1. NbCdBr4 (C2/m), on the lattice of NbCdI4: r2SCAN+D3(BJ) D(E) averaged from about 0.2 eV below to about 0.2 eV above EF 0.742 states/eV per atom
2. In₂NAs (No. 160): PET-OMat-S (machine-learned potential) volume per atom 22.3 Å^3/atom
3. MnTe (No. 36), uniaxially strained by +2.4% along [100], zero transverse strain: optB88-vdW+U magnetic moment 0.00 μB per atom
4. SnSi5 (P3m1), +1.5% biaxial strain in the (0001) plane: mBEEF volume per atom 22.7 Å^3/atom
5. ordered MnCd₀.₅Hg₀.₅S₁.₅Se₀.₅ (No. 6): HSE06 (remark: not the ground state) highest spin moment of any atom 4.522 Bohr magnetons
6. La₂Rh₂Ag (No. 10), +2.4% biaxial strain parallel to (001): r²SCAN D(E) averaged from about 0.2 eV below to about 0.2 eV above EF 0.586 states/eV per atom, energy relative to the unstrained structure 12.11 meV per atom, mean in-plane normal stress in the tension-positive convention 2.999 GPa
7. RbBeCl3 (Cmc21), +1.6% uniaxial strain along [001]: PBEsol energy relative to the unstrained structure 0.657 meV per atom, uniaxial tensile stress (negative in compression) 0.483 GPa
8. orthorhombic Ta₃N₅, +0.75% biaxial strain parallel to (010): r²SCAN minimum optical phonon frequency ω_min at the Γ point (imaginary modes negative) 86.22 1/cm, lattice thermal conductivity (κxx + κyy + κzz)/3 at 300 K 12.21 W m⁻¹ K⁻¹, average lattice thermal conductivity of the isotopically pure crystal at 300 K 12.21 W m⁻¹ K⁻¹
9. BaAuIn₃ (No. 107), +2% biaxial strain parallel to (110), zero out-of-plane strain: PBEsol+D3(BJ) D(E) averaged from about 0.2 eV below to about 0.2 eV above EF 0.424 states/eV per atom
10. La2RuAlO6 (R-3): PBEsol volume per atom 11.5 Å^3/atom
11. K₂AuCuSe₂ (No. 12): SevenNet-0 (machine-learned potential) (remark: without LO-TO splitting) highest Γ-point phonon frequency 262 1/cm
12. Zn₃AsBr₃ (No. 6): r2SCAN+D3(BJ) (remark: without LO-TO splitting) highest Γ-point phonon frequency 305 1/cm
13. BaSiP₂O₈ (No. 12): r²SCAN effective mass of electrons 0.53 m_0
14. ZnAl₂Se₄ (No. 121), -1% biaxial strain parallel to (110): r²SCAN (remark: without LO-TO splitting) highest Γ-point phonon frequency 412 1/cm
15. Ti₆InGe (No. 187): HSE06 (remark: without LO-TO splitting) highest Γ-point phonon frequency 294 1/cm
16. In₂STe₂ (No. 9): r2SCAN+D4 computed band gap 1.62 eV
17. PdCu2Al3 (P4/mmm): rev-vdW-DF2 formation enthalpy -0.42 eV atom⁻¹
18. ScLiO₂ (No. 194): DD-r2SCANH computed band gap 6.61 eV
19. Mg2Cd3Se2Te3 (Imm2), at 2 GPa: MACE-MPA-0 (machine-learned potential) volume per atom 31.5 Å^3/atom
20. Hf2TiTe6 (P-3m1): rVV10 volume per atom 30.2 Å^3/atom
21. MgCu2SiTe4 (I-42m): HSE06 lattice parameter a 6.155 Å, unit-cell parameter c 11.84 Å, density 5.109 g/cm3, mean distance to the closest neighbouring atom 2.585 Å
22. KLa₂NbO₆ (No. 12), +3% biaxial strain parallel to (010), zero out-of-plane strain: HSE06 computed smallest direct gap 5.253 eV, energy relative to the unstrained structure 16.76 meV per atom, mean in-plane normal stress in the tension-positive convention 5.024 GPa
23. PdNi (Pm-3m): PET-OMat-S (machine-learned potential) formation enthalpy 0.06 eV atom⁻¹
24. RbK3Br4F4 (Amm2): r²SCAN formation enthalpy -2.02 eV atom⁻¹